DFT results

| Compound | Symmetry | Method | Weighted surface energy γ̄ (Wulff shape) [J/m²] | Largest {hkl} Wulff area fraction [%] | Flatness of the equilibrium crystal habit | Elongation of the Wulff shape | Sphericity of the equilibrium crystal shape | ΔEf (5 nm particle) [eV atom⁻¹] |
|---|---|---|---|---|---|---|---|---|
| RhIr₄CuIn₂B₂ | P4/mbm | r²SCAN | 1.69 | 37 | 1 | 1.09 | 0.96 | -0.034 |
| LiCuO₂ | C2/m | r²SCAN | 0.54 | 58 | 2.51 | 2.03 | 0.66 | -1.198 |
| BaB2O4 | Pbcn | r²SCAN | 0.44 | 43 | 1.58 | 1.51 | 0.80 | -2.826 |
| LaScSi | I4/mmm | r²SCAN | 0.92 | 41 | 1.65 | 1 | 0.88 | -0.497 |